Calculations on rhombohedral magnesium cobalt bismuth oxide (MgCo2BiO6) [No. 146] (-2% equibiaxial strain in (0001)) with DFT-PBEsol yield a mean atomic volume of 9.8 Å^3/atom.
Calculations on monoclinic ordered Rb1.5Na0.5AgBi [No. 6] with DFT (r2SCAN) yield a mean atomic volume of 37.0 Å^3/atom.
With r²SCAN+D3(BJ), we obtain for trigonal ordered Hf0.8Zr0.2S1.2Se0.8 [No. 156] (at 0.5 GPa) (remark: doubtful: the result may have an error that comes from the set-up or the analysis) an average electron effective mass of 0.64 m_0.
Calculations on rhombohedral intermetallic TiPt [No. 166] with WC (remark: doubtful: it includes the strain energy of another functional's geometry) yield an energy difference ΔE with respect to the Pmma phase of 358.6 meV atom⁻¹.
With DFT-PBEsol, we obtain for rhombohedral intermetallic MnFe2Al4 [No. 166] (remark: doubtful) a magnetic moment of 0.00 μB/atom.
Calculations on rhombohedral Ca2BO3F [No. 167] with AM05 yield an average electron effective mass of 0.61 m_0.
With HISS, we obtain for trigonal intermetallic Mo3Co4Sn2 [No. 164] a magnetic moment of 0.86 μB/atom.
With DD-RSH-CAM, we obtain for trigonal Sr3Al3Ge2TaO14 [No. 150] a theoretical minimum vertical band gap of 8.064 eV.
Calculations on VPO5 [P4/nmm] with rev-vdW-DF2 yield an average electron effective mass of 1.96 m_0.
Calculations on monoclinic intermetallic Ca8Ni3Pt [No. 6] (uniaxial [001] strain of -2.4%, laterally clamped) with DFT-PBEsol yield a DOS near EF (about ±0.4 eV) of 0.716 states/eV per atom, an elastic strain energy of 2.559 meV atom⁻¹ and a uniaxial stress (tension positive) of -1.145 GPa.
Calculations on La4Au3Cu [Pmm2] (on the lattice of La4Ir3Cu) with DFT (r2SCAN) yield a DOS near EF (about ±0.2 eV) of 0.774 states/eV per atom.
Calculations on orthorhombic intermetallic Ta3Pd [No. 65] (at 8 GPa) with rev-vdW-DF2 yield a DOS near EF (about ±0.2 eV) of 0.915 states/eV per atom and an average vF of 4.168 10⁵ m/s.
Calculations on Pd6Cu [R-3] with DFT (r2SCAN) yield a theoretical density of 11.49 g/cc, a mean nearest-neighbour (NN) spacing of 2.695 Å, an a-axis lattice constant of 7.249 Å, a lattice constant c of 6.691 Å and a mean Pd-site bond distance (CN = 12) of 2.739 Å.
Calculations on monoclinic ordered Ba0.5Ca0.5Mn2As2 [No. 6] (+2% equibiaxial strain in (001)) with hybrid DFT (HSE06) yield a magnetic moment of 0.00 μB/atom.
Calculations on cubic intermetallic TiTaCr4 [No. 216] with WC yield a DOS near EF (about ±0.2 eV) of 0.630 states/eV per atom.
Calculations on BaW2O4 [I41/amd] with DFT (r2SCAN) yield a mean atomic volume of 12.9 Å^3/atom.